Simulation summary

Crystal	Space group	Case	observed	Theory	Remark	Result
monoclinic AlCsS2	C2/c, No. 15	-	-	SCAN	-	harmonic mean of the directional hole effective masses 1.901 m_e
rhombohedral Mg3Be2Se2Te3	R3m, No. 160	-2% equibiaxial strain in (0001)	-	PBEsol	-	harmonic mean of the directional hole effective masses 0.425 m_e; strain energy 5.758 meV/atom; average of the two in-plane principal stresses (tension taken as positive) -1.802 GPa
trigonal HgCd2MgTe4	P3m1, No. 156	-	-	TM	-	harmonic mean of the directional hole effective masses 0.193 m_e
monoclinic Ga2Se3S2	Cm, No. 8	-	-	PBEsol	doubtful	harmonic mean of the directional hole effective masses 0.735 m_e
monoclinic ZnMgSr4Sb4	Cm, No. 8	-	-	r²SCAN	-	harmonic mean of the directional hole effective masses 0.319 m_e
C7H3F2As	P21/m	-	-	r²SCAN+D4	-	harmonic mean of the directional hole effective masses 2.910 m_e
triclinic GaAlZn2Ag2Se6	P1, No. 1	-1.5% [010] uniaxial strain	-	PBEsol	doubtful: the gap is so narrow that the bands may be inverted	harmonic mean of the directional hole effective masses 0.796 m_e
C4H10Se	P1	-	-	r²SCAN+D3(BJ)	-	harmonic mean of the directional hole effective masses 3.584 m_e
La2AgAuO4	P-1	+1% uniaxial strain along [010]	-	HSE06	doubtful	harmonic mean of the directional hole effective masses 0.857 m_e
trigonal Al3Ga3In2As8	P3m1, No. 156	-	-	PBEsol	doubtful: the gap is so narrow that the bands may be inverted	harmonic mean of the directional hole effective masses 0.101 m_e
sphalerite-type cadmium selenide	-	-	CdSe (P63mc): hole mass = 0.6 m_e (density-of-states)	PBEsol	-	harmonic mean of the directional hole effective masses 0.133 m_e
triclinic GaB4As3PSb	P1, No. 1	12 GPa	-	r²SCAN	-	harmonic mean of the directional hole effective masses 0.225 m_e